Calculated properties

[transition-state theory with Eckart tunneling on PBE0-D3(BJ)//ωB97X-D3(BJ)] gas-phase Rh(Me-amd)(CO)2 + CH3SH → Rh(CH3S)(CO)2 + HMe-amd, HMe-amd: N,N'-dimethylacetamidine, Me-amd: N,N'-dimethylacetamidinate (remark: the same calculation in ωB97M-V missed its lab check on rates): log₁₀[k∞(100 °C)/(cm³ molec⁻¹ s⁻¹)] = -17.3, log₁₀[k∞(200 °C)/(cm³ molec⁻¹ s⁻¹)] = -16.8, log₁₀[k∞(300 °C)/(cm³ molec⁻¹ s⁻¹)] = -16.4, log₁₀[k∞(400 °C)/(cm³ molec⁻¹ s⁻¹)] = -16.1
[transition-state theory with Eckart tunneling on PW6B95-D3(BJ)//ωB97X-D3(BJ) (ωB97X-V for some structures)] the gas-phase ligand exchange Ru(acac)2(CO)2 + AlH3 → RuH(acac)(CO)2 + AlH2(acac), acac: acetylacetonate (remark: not checked against measurements; one step's saddle wasn't found in DFT; overstated, as the saddle lies below the reactants): log₁₀[k∞(100 °C)/(cm³ molec⁻¹ s⁻¹)] = -9.4, log₁₀[k∞(200 °C)/(cm³ molec⁻¹ s⁻¹)] = -9.4, log₁₀[k∞(300 °C)/(cm³ molec⁻¹ s⁻¹)] = -9.7, log₁₀[k∞(400 °C)/(cm³ molec⁻¹ s⁻¹)] = -10.1
[transition-state theory with Eckart tunneling on PBE0-D3(BJ)//ωB97X-D3(BJ)] gas-phase reaction of Ir(hfac)(CO)2 with HCl to give IrH(hfac)Cl(CO)2, hfac: hexafluoroacetylacetonate (remark: the same calculation in ωB97M-V missed its lab check on rates; may be far slower at low pressure): log₁₀[k∞(100 °C)/(cm³ molec⁻¹ s⁻¹)] = -23.5, log₁₀[k∞(200 °C)/(cm³ molec⁻¹ s⁻¹)] = -21.3, log₁₀[k∞(300 °C)/(cm³ molec⁻¹ s⁻¹)] = -19.9, log₁₀[k∞(400 °C)/(cm³ molec⁻¹ s⁻¹)] = -18.8
[transition-state theory with Eckart tunneling on ωB97M-V//ωB97X-D3(BJ)] the gas-phase oxidative addition WCp2 + SiH2Cl2 → WH(SiHCl2)Cp2 (remark: this method missed its lab check on rates; part of the path wasn't followed, so the barrier may be higher; needs a change of spin, so may be far slower; overstated, as the saddle lies below the reactants; may be far slower at low pressure; strong spin-orbit coupling is left out): log10 of the high-pressure-limit rate constant (cm³ molecule⁻¹ s⁻¹) for the triplet pathway at 100 °C = -15.9, log10 of the high-pressure-limit rate constant (cm³ molecule⁻¹ s⁻¹) for the triplet pathway at 200 °C = -15.7, log10 of the high-pressure-limit rate constant (cm³ molecule⁻¹ s⁻¹) for the triplet pathway at 300 °C = -15.5, log10 of the high-pressure-limit rate constant (cm³ molecule⁻¹ s⁻¹) for the triplet pathway at 400 °C = -15.4
[transition-state theory with Eckart tunneling on PW6B95-D3(BJ)//ωB97X-D3(BJ)] ligand exchange between Sn(CH3)4 and SiH3N(CH3)2 to give Sn(N(CH3)2)(CH3)3 and SiH3CH3 in the gas phase (remark: not checked against measurements): log₁₀[k∞(100 °C)/(cm³ molec⁻¹ s⁻¹)] = -39.2, log₁₀[k∞(200 °C)/(cm³ molec⁻¹ s⁻¹)] = -34.3, log₁₀[k∞(300 °C)/(cm³ molec⁻¹ s⁻¹)] = -31.1, log₁₀[k∞(400 °C)/(cm³ molec⁻¹ s⁻¹)] = -28.8
[transition-state theory with Eckart tunneling on PBE0-D3(BJ)//ωB97X-D3(BJ)] vapor-phase ligand metathesis of HfCl4 with SiF4 giving HfCl3F and SiClF3 (remark: not checked against measurements; part of the path wasn't followed, so the barrier may be higher): log₁₀[k∞(100 °C)/(cm³ molec⁻¹ s⁻¹)] = -23.6, log₁₀[k∞(200 °C)/(cm³ molec⁻¹ s⁻¹)] = -21.5, log₁₀[k∞(300 °C)/(cm³ molec⁻¹ s⁻¹)] = -20.2, log₁₀[k∞(400 °C)/(cm³ molec⁻¹ s⁻¹)] = -19.2
[transition-state theory with Eckart tunneling on r²SCAN-D4//ωB97X-D3(BJ)] gas-phase abstraction reaction between Ni(acac)2 and NH2 producing Ni(CH3C(O)CHC(CH2)O)(acac) plus NH3, acac: acetylacetonate (remark: not checked against measurements; a ground state's spin is unsure): log₁₀[k∞(100 °C)/(cm³ molec⁻¹ s⁻¹)] = -14.2, log₁₀[k∞(200 °C)/(cm³ molec⁻¹ s⁻¹)] = -14.2, log₁₀[k∞(300 °C)/(cm³ molec⁻¹ s⁻¹)] = -14.1, log₁₀[k∞(400 °C)/(cm³ molec⁻¹ s⁻¹)] = -14.0
[transition-state theory with Eckart tunneling on r²SCAN-D4//ωB97X-D3(BJ)] vapor-phase ligand metathesis of SiH2I2 with SiF4 giving SiHFI2 and SiHF3 (remark: not checked against measurements): log₁₀[k∞(100 °C)/(cm³ molec⁻¹ s⁻¹)] = -37.4, log₁₀[k∞(200 °C)/(cm³ molec⁻¹ s⁻¹)] = -32.6, log₁₀[k∞(300 °C)/(cm³ molec⁻¹ s⁻¹)] = -29.4, log₁₀[k∞(400 °C)/(cm³ molec⁻¹ s⁻¹)] = -27.1
[transition-state theory with Eckart tunneling on CCSD(T)//ωB97X-D3(BJ)] the gas-phase ligand exchange RuF5 + GeH4 → RuHF4 + GeH3F (remark: not checked against measurements; overstated, as the saddle lies below the reactants; its basis overbinds saddles with such heavy atoms, so the barrier is probably too low): log₁₀[k∞(100 °C)/(cm³ molec⁻¹ s⁻¹)] = -9.5, log₁₀[k∞(200 °C)/(cm³ molec⁻¹ s⁻¹)] = -9.5, log₁₀[k∞(300 °C)/(cm³ molec⁻¹ s⁻¹)] = -9.7, log₁₀[k∞(400 °C)/(cm³ molec⁻¹ s⁻¹)] = -10.0
[transition-state theory with Eckart tunneling on PBE0-D3(BJ)//ωB97X-D3(BJ)] gas-phase abstraction Rh(MeCp)(chd) + H → Rh(cyclo[CH2CHCHCHCHCH])(MeCp) + H2, chd: 1,3-cyclohexadiene (remark: not checked against measurements): log₁₀[k∞(100 °C)/(cm³ molec⁻¹ s⁻¹)] = -10.8, log₁₀[k∞(200 °C)/(cm³ molec⁻¹ s⁻¹)] = -10.8, log₁₀[k∞(300 °C)/(cm³ molec⁻¹ s⁻¹)] = -10.7, log₁₀[k∞(400 °C)/(cm³ molec⁻¹ s⁻¹)] = -10.7
[transition-state theory with Eckart tunneling on r²SCAN-D4//ωB97X-D3(BJ)] vapor-phase ligand metathesis of GeH2Cl2 with SiH4 giving GeH3Cl and SiH3Cl (remark: not checked against measurements): log₁₀[k∞(100 °C)/(cm³ molec⁻¹ s⁻¹)] = -34.1, log₁₀[k∞(200 °C)/(cm³ molec⁻¹ s⁻¹)] = -29.6, log₁₀[k∞(300 °C)/(cm³ molec⁻¹ s⁻¹)] = -26.6, log₁₀[k∞(400 °C)/(cm³ molec⁻¹ s⁻¹)] = -24.4
[transition-state theory with Eckart tunneling on ωB97M-V//ωB97X-D3(BJ)] gas-phase reaction Al(CH3CH(CH3)O)(CH3)2 + SiCl(OSiH3)3 → Al(CH3)2Cl + Si(OSiH3)3(OCH(CH3)2), second reactant: a molecular model of a chloride; surface modeled: silica (remark: not checked against measurements; overstated, as the saddle lies below the reactants): log₁₀[k∞(100 °C)/(cm³ molec⁻¹ s⁻¹)] = -14.5, log₁₀[k∞(200 °C)/(cm³ molec⁻¹ s⁻¹)] = -15.2, log₁₀[k∞(300 °C)/(cm³ molec⁻¹ s⁻¹)] = -15.6, log₁₀[k∞(400 °C)/(cm³ molec⁻¹ s⁻¹)] = -15.8
[transition-state theory with Eckart tunneling on PBE0-D3(BJ)//ωB97X-D3(BJ)] gas-phase proton-transfer reaction W(OH)2Br3 + H2O → W(OH)3Br2 + HBr (remark: the same calculation in ωB97M-V missed its lab check on rates; strong spin-orbit coupling is left out): log₁₀[k∞(100 °C)/(cm³ molec⁻¹ s⁻¹)] = -15.9, log₁₀[k∞(200 °C)/(cm³ molec⁻¹ s⁻¹)] = -15.4, log₁₀[k∞(300 °C)/(cm³ molec⁻¹ s⁻¹)] = -15.1, log₁₀[k∞(400 °C)/(cm³ molec⁻¹ s⁻¹)] = -14.8
[transition-state theory with Eckart tunneling on r²SCAN-D4//ωB97X-D3(BJ)] gas-phase abstraction from Ga(C2H5)3 by CH3 to form Ga(C2H4)(C2H5)2 and CH4: log₁₀[k∞(100 °C)/(cm³ molec⁻¹ s⁻¹)] = -16.8, log₁₀[k∞(200 °C)/(cm³ molec⁻¹ s⁻¹)] = -16.1, log₁₀[k∞(300 °C)/(cm³ molec⁻¹ s⁻¹)] = -15.6, log₁₀[k∞(400 °C)/(cm³ molec⁻¹ s⁻¹)] = -15.1
[transition-state theory with Eckart tunneling on PBE0-D3(BJ)//ωB97X-D3(BJ)] gas-phase ligand exchange Pt(CH3)2(1,5-cyclooctadiene) + BCl3 → Pt(CH3)(1,5-cyclooctadiene)Cl + BCl2CH3, cod: 1,5-cyclooctadiene (remark: not checked against measurements; a far lower saddle may exist): log₁₀[k∞(100 °C)/(cm³ molec⁻¹ s⁻¹)] = -17.9, log₁₀[k∞(200 °C)/(cm³ molec⁻¹ s⁻¹)] = -17.5, log₁₀[k∞(300 °C)/(cm³ molec⁻¹ s⁻¹)] = -17.2, log₁₀[k∞(400 °C)/(cm³ molec⁻¹ s⁻¹)] = -17.0
[transition-state theory with Eckart tunneling on ωB97M-V//ωB97X-D3(BJ)] gas-phase proton-transfer reaction RhF6 + H2O2 → Rh(OOH)F5 + HF (remark: this method missed its lab check on rates; in ωB97M-V at 300 °C it's limited by collisions, so only an upper bound; part of the path wasn't followed, so the barrier may be higher; needs a change of spin, so may be far slower; overstated, as the saddle lies below the reactants): log10 of the second-order rate constant (cm^3 molecule^-1 s^-1) for the S = 3/2 pathway at 100 °C in the infinite-pressure limit = -9.4, log10 of the second-order rate constant (cm^3 molecule^-1 s^-1) for the S = 3/2 pathway at 200 °C in the infinite-pressure limit = -9.3, log10 of the second-order rate constant (cm^3 molecule^-1 s^-1) for the S = 3/2 pathway at 300 °C in the infinite-pressure limit = -9.3, log10 of the second-order rate constant (cm^3 molecule^-1 s^-1) for the S = 3/2 pathway at 400 °C in the infinite-pressure limit = -9.3
[transition-state theory with Eckart tunneling on CCSD(T)//ωB97X-D3(BJ)] gas-phase proton-transfer reaction Ga(CH3O)2(CH3) + CH3OH → Ga(CH3O)3 + CH4 (remark: the same calculation in ωB97M-V missed its lab check on rates; its basis overbinds saddles with such heavy atoms, so the barrier is probably too low): log₁₀[k∞(100 °C)/(cm³ molec⁻¹ s⁻¹)] = -23.6, log₁₀[k∞(200 °C)/(cm³ molec⁻¹ s⁻¹)] = -21.8, log₁₀[k∞(300 °C)/(cm³ molec⁻¹ s⁻¹)] = -20.6, log₁₀[k∞(400 °C)/(cm³ molec⁻¹ s⁻¹)] = -19.7
[transition-state theory with Eckart tunneling on ωB97M-V//ωB97X-D3(BJ)] gas-phase ligand exchange MoCp2Cl2 + SiH3N(CH3)2 → Mo(N(CH3)2)Cp2Cl + SiH3Cl (remark: not checked against measurements; part of the path wasn't followed, so the barrier may be higher): log₁₀[k∞(100 °C)/(cm³ molec⁻¹ s⁻¹)] = -36.7, log₁₀[k∞(200 °C)/(cm³ molec⁻¹ s⁻¹)] = -32.6, log₁₀[k∞(300 °C)/(cm³ molec⁻¹ s⁻¹)] = -29.8, log₁₀[k∞(400 °C)/(cm³ molec⁻¹ s⁻¹)] = -27.9
[transition-state theory with Eckart tunneling on r²SCAN-D4//ωB97X-D3(BJ)] vapor-phase ligand metathesis of WOF4 with SiCl(CH3)3 giving WOClF3 and SiF(CH3)3 (remark: not checked against measurements): log₁₀[k∞(100 °C)/(cm³ molec⁻¹ s⁻¹)] = -23.9, log₁₀[k∞(200 °C)/(cm³ molec⁻¹ s⁻¹)] = -22.0, log₁₀[k∞(300 °C)/(cm³ molec⁻¹ s⁻¹)] = -20.8, log₁₀[k∞(400 °C)/(cm³ molec⁻¹ s⁻¹)] = -20.0
[transition-state theory with Eckart tunneling on ωB97M-V//ωB97X-D3(BJ)] gas-phase abstraction Mo((CH3)3CN)2(N(CH3)2)2 + CH3 → Mo((CH3)3CN)2(CH3NCH2)(N(CH3)2) + CH4 (remark: not checked against measurements): log₁₀[k∞(100 °C)/(cm³ molec⁻¹ s⁻¹)] = -17.8, log₁₀[k∞(200 °C)/(cm³ molec⁻¹ s⁻¹)] = -17.0, log₁₀[k∞(300 °C)/(cm³ molec⁻¹ s⁻¹)] = -16.4, log₁₀[k∞(400 °C)/(cm³ molec⁻¹ s⁻¹)] = -16.0
[transition-state theory with Eckart tunneling on PBE0-D3(BJ)//ωB97X-D3(BJ)] gas-phase protolysis Cu(P(CH3)3)Cp + HCl → Cu(P(CH3)3)Cl + CpH (remark: the same calculation in ωB97M-V missed its lab check on rates): log₁₀[k∞(100 °C)/(cm³ molec⁻¹ s⁻¹)] = -12.5, log₁₀[k∞(200 °C)/(cm³ molec⁻¹ s⁻¹)] = -12.8, log₁₀[k∞(300 °C)/(cm³ molec⁻¹ s⁻¹)] = -12.9, log₁₀[k∞(400 °C)/(cm³ molec⁻¹ s⁻¹)] = -13.0
[transition-state theory with Eckart tunneling on PW6B95-D3(BJ)//ωB97X-D3(BJ)] gas-phase proton-transfer reaction Mo(NH2)2F4 + NH3 → Mo(NH2)3F3 + HF (remark: the same calculation in ωB97M-V missed its lab check on rates): log₁₀[k∞(100 °C)/(cm³ molec⁻¹ s⁻¹)] = -21.8, log₁₀[k∞(200 °C)/(cm³ molec⁻¹ s⁻¹)] = -20.1, log₁₀[k∞(300 °C)/(cm³ molec⁻¹ s⁻¹)] = -19.0, log₁₀[k∞(400 °C)/(cm³ molec⁻¹ s⁻¹)] = -18.1
[transition-state theory with Eckart tunneling on ωB97M-V//ωB97X-D3(BJ)] the gas-phase protolysis Ta(CH3)3Cl2 + PH3 → Ta(CH3)2(PH2)Cl2 + CH4 (remark: this method missed its lab check on rates): log₁₀[k∞(100 °C)/(cm³ molec⁻¹ s⁻¹)] = -28.9, log₁₀[k∞(200 °C)/(cm³ molec⁻¹ s⁻¹)] = -25.8, log₁₀[k∞(300 °C)/(cm³ molec⁻¹ s⁻¹)] = -23.7, log₁₀[k∞(400 °C)/(cm³ molec⁻¹ s⁻¹)] = -22.1
[transition-state theory with Eckart tunneling on r²SCAN-D4//ωB97X-D3(BJ)] vapor-phase ligand metathesis of RuOF4 with Al(CH3)2Cl giving RuOClF3 and Al(CH3)2F (remark: not checked against measurements; overstated, as the saddle lies below the reactants): log₁₀[k∞(100 °C)/(cm³ molec⁻¹ s⁻¹)] = -9.6, log₁₀[k∞(200 °C)/(cm³ molec⁻¹ s⁻¹)] = -9.7, log₁₀[k∞(300 °C)/(cm³ molec⁻¹ s⁻¹)] = -10.3, log₁₀[k∞(400 °C)/(cm³ molec⁻¹ s⁻¹)] = -10.9
[transition-state theory with Eckart tunneling on r²SCAN-D4//ωB97X-D3(BJ)] vapor-phase ligand metathesis of HfF4 with BBr3 giving HfBrF3 and BBr2F (remark: not checked against measurements; part of the path wasn't followed, so the barrier may be higher; overstated, as the saddle lies below the reactants): log₁₀[k∞(100 °C)/(cm³ molec⁻¹ s⁻¹)] = -13.2, log₁₀[k∞(200 °C)/(cm³ molec⁻¹ s⁻¹)] = -13.4, log₁₀[k∞(300 °C)/(cm³ molec⁻¹ s⁻¹)] = -13.5, log₁₀[k∞(400 °C)/(cm³ molec⁻¹ s⁻¹)] = -13.6
[transition-state theory with Eckart tunneling on PBE0-D3(BJ)//ωB97X-D3(BJ)] the gas-phase insertion CoCl2 + SiF2 → Co(SiClF2)Cl (remark: the same calculation in ωB97M-V missed its lab check on rates; in ωB97M-V at 300 °C it's limited by collisions, so only an upper bound; overstated, as the saddle lies below the reactants; may be far slower at low pressure): log₁₀[k∞(100 °C)/(cm³ molec⁻¹ s⁻¹)] = -9.5, log₁₀[k∞(200 °C)/(cm³ molec⁻¹ s⁻¹)] = -9.4, log₁₀[k∞(300 °C)/(cm³ molec⁻¹ s⁻¹)] = -9.4, log₁₀[k∞(400 °C)/(cm³ molec⁻¹ s⁻¹)] = -9.3
[transition-state theory with Eckart tunneling on PW6B95-D3(BJ)//ωB97X-D3(BJ)] gas-phase protolysis Si(CH3)2(N(CH3)2)(OCH3) + CH3OH → Si(CH3)(N(CH3)2)(OCH3)2 + CH4 (remark: the same calculation in ωB97M-V missed its lab check on rates): log₁₀[k∞(100 °C)/(cm³ molec⁻¹ s⁻¹)] = -39.2, log₁₀[k∞(200 °C)/(cm³ molec⁻¹ s⁻¹)] = -34.3, log₁₀[k∞(300 °C)/(cm³ molec⁻¹ s⁻¹)] = -31.0, log₁₀[k∞(400 °C)/(cm³ molec⁻¹ s⁻¹)] = -28.7
[transition-state theory with Eckart tunneling on PBE0-D3(BJ)//ωB97X-D3(BJ)] gas-phase abstraction from B(CH3)3 by NH2 to form B(CH2)(CH3)2 and NH3: log₁₀[k∞(100 °C)/(cm³ molec⁻¹ s⁻¹)] = -13.8, log₁₀[k∞(200 °C)/(cm³ molec⁻¹ s⁻¹)] = -13.6, log₁₀[k∞(300 °C)/(cm³ molec⁻¹ s⁻¹)] = -13.4, log₁₀[k∞(400 °C)/(cm³ molec⁻¹ s⁻¹)] = -13.3
[transition-state theory with Eckart tunneling on r²SCAN-D4//ωB97X-D3(BJ)] gas-phase reaction MoH2Cp2 + SiF(OH)(OSiH3)2 → MoH(OSiF(OSiH3)2)Cp2 + H2, second reactant: a molecular model of a silanol beside a fluoride; surface modeled: silica (remark: not checked against measurements): log₁₀[k∞(100 °C)/(cm³ molec⁻¹ s⁻¹)] = -35.3, log₁₀[k∞(200 °C)/(cm³ molec⁻¹ s⁻¹)] = -31.3, log₁₀[k∞(300 °C)/(cm³ molec⁻¹ s⁻¹)] = -28.6, log₁₀[k∞(400 °C)/(cm³ molec⁻¹ s⁻¹)] = -26.7
[transition-state theory with Eckart tunneling on CCSD(T)//ωB97X-D3(BJ)] gas-phase proton-transfer reaction Ga(C2H5)2(NH2) + NH3 → Ga(C2H5)(NH2)2 + C2H6 (remark: the same calculation in ωB97M-V missed its lab check on rates; its basis overbinds saddles with such heavy atoms, so the barrier is probably too low): log₁₀[k∞(100 °C)/(cm³ molec⁻¹ s⁻¹)] = -25.7, log₁₀[k∞(200 °C)/(cm³ molec⁻¹ s⁻¹)] = -23.2, log₁₀[k∞(300 °C)/(cm³ molec⁻¹ s⁻¹)] = -21.5, log₁₀[k∞(400 °C)/(cm³ molec⁻¹ s⁻¹)] = -20.1
[transition-state theory with Eckart tunneling on r²SCAN-D4//ωB97X-D3(BJ)] the gas-phase silylation MgCp2 + SiH4 → Mg(SiH3)Cp + CpH (remark: not checked against measurements): log₁₀[k∞(100 °C)/(cm³ molec⁻¹ s⁻¹)] = -31.1, log₁₀[k∞(200 °C)/(cm³ molec⁻¹ s⁻¹)] = -27.1, log₁₀[k∞(300 °C)/(cm³ molec⁻¹ s⁻¹)] = -24.4, log₁₀[k∞(400 °C)/(cm³ molec⁻¹ s⁻¹)] = -22.5
[transition-state theory with Eckart tunneling on PW6B95-D3(BJ)//ωB97X-D3(BJ)] vapor-phase ligand metathesis of SiBr4 with TiCl4 giving SiBr3Cl and TiBrCl3 (remark: not checked against measurements): log₁₀[k∞(100 °C)/(cm³ molec⁻¹ s⁻¹)] = -30.2, log₁₀[k∞(200 °C)/(cm³ molec⁻¹ s⁻¹)] = -26.9, log₁₀[k∞(300 °C)/(cm³ molec⁻¹ s⁻¹)] = -24.8, log₁₀[k∞(400 °C)/(cm³ molec⁻¹ s⁻¹)] = -23.3